DFT results

* Sc₂PbTiO₆ (R3, #146): SOGGA (remark: doubtful: it includes the strain energy of another functional's geometry) E_f -2.89 eV atom⁻¹
* Ti₃Pt (Pm3̄n, #223), at a pressure of 4.5 GPa: r2SCAN (remark: without LO-TO splitting) top zone-centre optical mode 318 1/cm
* Mg3ZnAg2 (P4/mmm): vdW-DF E_f -0.20 eV atom⁻¹
* Ca4AsSeSCl (I-4m2), +1% uniaxial strain along [100], other dimensions held: LDA strain energy per atom 0.938 meV atom⁻¹, axial stress under uniaxial loading (tensile positive) 1.236 GPa
* Ni2CuAg5 (P2/m): PET-OMat-S (machine-learned potential) B0 111 GPa
* LaAg₂Al₂ (I4/mmm, #139), +1.5% (110) biaxial strain: PBEsol DOS within ~0.2 eV of EF 0.678 states/eV per atom, strain energy per atom 3.301 meV atom⁻¹, mean in-plane stress (negative in compression) 1.648 GPa
* Sc2ZnAl3 (R-3m), -0.75% biaxial strain in the (0001) plane: r2SCAN strain perpendicular to the (0001) plane 0.315 %
* LiBiH₆ (P312, #149): HISS+SOC (remark: without LO-TO splitting) top zone-centre optical mode 1712 1/cm